Computed values

With HISS, we obtain for a regular O atom (as a self-trapping site) near the interface of amorphous HfO2 on amorphous InGaZn4O7 (3.6 Å into the amorphous HfO2 from interface 2, at a site bonded to 3 Hf) (remark: one site in one model; shallow levels aren't counted) a stable defect charge at EF − EV = 0, with EV that of a-InGaZn4O7 of 2 e and a defect charge state with the Fermi level at the conduction band edge of amorphous InGaZn4O7 of 0.00 e.